Computed values

Within HSE06+D3(BJ)//r²SCAN+rVV10, Ti_6/CH3–Si(111) (one CH3 on each top-layer Si atom) (lowest form found, unreacted with the surface) (remark: the same calculation in r2SCAN+rVV10 missed its lab check; an atom lies within the surface; may include a change of the surface itself; includes the cost of raising sunken adatoms to the surface; rests on an intact structure that is metastable against reacting with the surface; the program warned about an electronic state) is found to have an energy gain per atom on clustering of isolated adatoms (positive if clustering is favourable) of -0.04 eV.
SiBrCl2_ads → SiBrCl_ads + Cl_ads on silicon-terminated tetragonal WSi2(112) was studied in RPBE//rev-vdW-DF2 (remark: not checked against measurements), where its ΔE_r (each adsorbed species calculated separately) equals -0.23 eV.
Within RPBE//r²SCAN+rVV10, the reaction N-AlEt2* + H → N-AlEt* + C2H6 (ligand's removal by a hydrogen atom; following N-H* + AlEt3 → N-AlEt2* + C2H6; the grafted Al is bonded to one N and one NH2 of the surface) on AlN(10-10) passivated with NH2 on Al and H on N, one on each top-layer atom (0.93 nm² cell) (remark: not checked against measurements) is found to have an energy barrier measured from the adsorbed state of 0.56 eV, a ΔE‡ measured from the infinitely separated reactants of 0.66 eV, a reverse barrier from the adsorbed products of 2.53 eV and a max(E_j − E_i) over all states i and later states j of the reaction path, including the desorbed state of 0.66 eV.
The recoil ejection of Br from the surface of initially bare monoclinic HfO2(-111), then modified (O replaced by 2 Br: 0.8 per nm²) (kick along the outward normal to the Br atom, which has 2 Br-Hf bonds to the surface and lies 0.20 Å below the highest atom, 1.31 nm² cell at 0 K) was studied in r²SCAN molecular dynamics (remark: not checked against measurements; the fragment may still share charge with the slab where its flight was stopped), where its critical recoil energy equals 5.86 eV and its E_th(recoil)/E_removal(frozen atoms) equals 1.14.
One NH3 molecule in a-SiC:H with 42 at.% H (modeled as Si40C44H60) (at one cell's lowest site, centred 2.8 Å from the nearest atom of the undisturbed glass, closest contact H to H 2.36 Å) was studied in r²SCAN+rVV10 (remark: not checked against measurements; the glass is a bond-switching model), where its ΔE_sol (free gas → dissolved state, negative if exothermic) equals -0.50 eV and its zero-point energy correction to the solution energy equals 0.03 eV.
Within r²SCAN+rVV10//rev-vdW-DF2, SiCl2CH3(ads) on NiSi2(111) with Si termination (remark: the same calculation in rev-vdW-DF2 missed its lab check) is found to have a formation energy ΔE_f with respect to gaseous CH4, SiH4, HCl and H2 of -2.53 eV.
Within LAK on r²SCAN geometries, an O atom (bonded to 2 In and 1 Zn; 3.29 Å from the defect) at an O vacancy holding one H (charge +1; as H on metal; the missing O was bonded to 1 In, 1 Ga and 2 Zn; nearest metals Ga at 1.8 Å, Zn at 2.0 Å, In at 2.1 Å, Zn at 2.7 Å and Zn at 3.0 Å) in non-crystalline In–Ga–Zn oxide with [In]:[Ga]:[Zn] = 5:1:6 (remark: such values missed their lab check; a learned potential made the glass) is found to have a ¹⁷O NMR quadrupolar coupling parameter C_Q of 4.10 MHz.
Within r²SCAN+rVV10, one HF molecule in carbon-bridged OSG (SiCOH) with bridging CH2:O = 1:3 (model Si32C16O48H32) (at one cell's lowest site, centred 2.38 Å from the nearest atom of the undisturbed glass, closest contact H to O 1.61 Å, at rest) (remark: the glass is a bond-switching model) is found to have a highest harmonic frequency from the guest-only partial Hessian of 3310 cm-1, a 2nd highest guest harmonic frequency in the frozen-host approximation of 860 cm-1, a 3rd highest harmonic vibrational wavenumber of the guest in the rigid glass of 770 cm-1, a 4th highest harmonic frequency of the guest (host atoms fixed) of 230 cm-1, a 5th highest harmonic frequency of the guest (host atoms fixed) of 120 cm-1 and a 6th highest harmonic frequency of the guest (host atoms fixed) of 80 cm-1.
Within rev-vdW-DF2//r²SCAN+rVV10, SiMe3Cl adsorbed on α-cristobalite SiO2(101) with 4.9 single silanols per nm² (coverage 0.61 per nm², intact) (remark: the same calculation in r2SCAN+rVV10 missed its lab check) is found to have an adsorption energy E_ads (negative = exothermic) of -0.52 eV.
Al(N(CH3)2)3 adspecies on the (111) surface of Al/Sc-terminated Al3Sc was studied in rev-vdW-DF2 (remark: this method missed its lab check), where its E_ads (negative if bound) equals -2.03 eV and its formation energy relative to Al(s), CH4(g), NH3(g) and H2(g) equals 2.94 eV.
Within PBEsol + harmonic transition-state theory on rescaled r²SCAN geometries and vibrations, Cl migration by the interstitial mechanism in Ru (space group P63/mmc) (in the fastest direction, nearly isotropic, under 1 bar each of HCl and H2, as if the solution stayed dilute and no compound formed) (remark: not checked against measurements; the small cell strains the interstitial, raising its energy; the small cell strains the saddle, raising its energy) is found to have a log10 permeability in atoms/(m·s) at 100 °C of -98.0, a log10 permeability in atoms/(m·s) at 400 °C of -46.8 and a log10 permeability in atoms/(m·s) at 800 °C of -22.9.
Within B2GP-PLYP-D3(BJ)//ωB97X-D3(BJ), the reaction GaCl(OH)2(g) → GaCl(OH)(g) + OH(g) (remark: not checked against measurements) is found to have a dissociation energy at 0 K of 4.30 eV.
Within r²SCAN on HSE06 geometries, a pair made of the H interstitial and a Ge vacancy defect in rutile germanium oxide (charge -2, spin 1/2, about Cs symmetry, nucleus: O with 2 Ge at 1.91 to 1.92 Å, with the most spin) (remark: in a test radical the isotropic part was over 25% off the all-electron value) is found to have an isotropic part of the ¹⁷O hyperfine tensor of -93.8 MHz and an anisotropic ¹⁷O hyperfine coupling constant b (A∥ = a + 2b) of -117 MHz.
the AlH3I* → AlH3* + I* step on the Al-terminated γ-TiAl(110) slab was studied in rev-vdW-DF2 (remark: this method missed its lab check; a bond is so stretched that an adsorbate may be little more than its pieces), where its activation barrier relative to the adsorbed reactant equals 0.52 eV.
Within DD-RSH-CAM, interstitial Au in zinc-blende GeSi (space group F-43m) (remark: a lower state may be missing; a less sure level; this method missed its lab check on levels) is found to have a ZPL energy for hole capture by the 0 charge state of 0.68 eV.
An O atom (bonded to 2 In and 1 Ga; 3.96 Å from the defect) at interstitial H (charge -1; as a hydroxyl; nearest metals Ga at 2.5 Å, Ga at 2.5 Å, In at 2.5 Å, In at 2.6 Å and In at 2.7 Å) in amorphous In-Ga mixed oxide with a molar In-to-Ga ratio of 3:1 was studied in HSE06 on r²SCAN geometries (remark: such values missed their lab check; a learned potential made the glass; metals trap two of the electrons, and in HSE06 such forms are almost never as stable as charge +1), where its ¹⁷O NMR quadrupolar coupling parameter C_Q equals 6.35 MHz.
Y-substituted AlN in the zinc blende structure, with an Y cation site fraction of 25% (stress-free, one quasi-random Al36Y12N48 cell) was studied in DFT-LDA (remark: the same calculation in HSE06 missed its lab check), where its computed band gap E_g (counting any defect levels) equals 2.68 eV.
The Ti interstitial in 4H-silicon carbide (space group P63mc) (net spin 0 μB at charge +4 and 1 μB at charge +3) was studied in r2SCAN meta-GGA (remark: an unsure charge correction; one charge would lose its carrier to a band), where its mass-weighted displacement ΔQ between charge states +4 and +3 equals 1.08 amu^½ Å and its largest atomic displacement between the +4 and +3 charge states equals 0.11 Å.
Within LAK on r²SCAN geometries, an O atom (neighbours Ga at 1.82 Å (which has 4 O), Ga at 1.86 Å (4 O), Zn at 2.02 Å (4 O); 2.41 Å from the defect) at an O vacancy (charge +2; the missing O was bonded to 3 Ga and 1 Zn; nearest metals Ga at 2.1 Å, Zn at 2.3 Å, Ga at 2.4 Å, Ga at 2.4 Å and Ga at 3.1 Å) in low-density non-crystalline InGaZnO4 (mass density 5.53 g/cm³) (remark: such values missed their lab check; a learned potential made the glass) is found to have a ¹⁷O NMR quadrupolar coupling parameter C_Q of 5.15 MHz and an electric field gradient asymmetry parameter of 0.58.
Within r²SCAN + T-matrix and Boltzmann transport, the Ni interstitial in aluminum arsenide (AlAs) (neutral, 1e20 defects/cm³) (remark: this method missed its lab check) is found to have a mean inverse phonon lifetime at 0.5 THz from defect-induced force-constant changes alone of 0.0057 ns⁻¹, a mean inverse phonon lifetime at 1 THz from defect-induced force-constant changes alone of 0.12 ns⁻¹, a mean inverse phonon lifetime at 1.5 THz from defect-induced force-constant changes alone of 0.95 ns⁻¹, a mean inverse phonon lifetime at 2 THz from defect-induced force-constant changes alone of 7.9 ns⁻¹, a mean inverse phonon lifetime at 3 THz from defect-induced force-constant changes alone of 56 ns⁻¹ and a mean inverse phonon lifetime at 4 THz from defect-induced force-constant changes alone of 43 ns⁻¹.
Within r²SCAN-D4//ωB97X-D3(BJ), the reaction of IrH(CO)4 with Si2H6 to form Ir(SiH3)(CO)4 and SiH4 in the gas phase (remark: not checked against measurements) is found to have an enthalpic barrier at 298 K from infinitely separated reactants along the singlet reaction path of 215.3 kJ mol⁻¹.
aqueous-phase scission of the germanium–oxygen bond in Ge(OH)2F-OGe(OH)3 (a molecular model for GeO2) by the F⁻ ion (3 further explicit waters, etchant at 1 mol/L, associative path) was studied in LC-ωPBE-D3(BJ)/SMD//B3LYP-D4 (remark: this method missed its lab check; the change with temperature is unreliable), where its log10 k (Eyring, per bond, k in s⁻¹, 80 °C, 1 M etchant) equals 5.2.
Ga on Zn's site in wurtzite ZnO (space group P63mc) (charge +1, no free-carrier scattering, 1e20 defects/cm³) was studied in PBEsol (partly with r²SCAN force constants) + T-matrix and Boltzmann transport (remark: the same calculation in r2SCAN missed its lab check on dopants that give free carriers; the defect's scattering is probably a little low), where its ⟨τ_ph-def⁻¹⟩ at 1.5 THz equals 0.52 ns⁻¹, its ⟨τ_ph-def⁻¹⟩ at 2 THz equals 1.6 ns⁻¹, its ⟨τ_ph-def⁻¹⟩ at 3 THz equals 11 ns⁻¹ and its ⟨τ_ph-def⁻¹⟩ at 4 THz equals 15 ns⁻¹.
Within r²SCAN-D4//ωB97X-D3(BJ), the gas-phase dissociative ionization e⁻ + Al(nPr)Cl → AlCl⁺ + nPr + 2 e⁻ (remark: not checked against measurements) is found to have a minimum energy thermochemically required for the reaction at 0 K of 10.37 eV.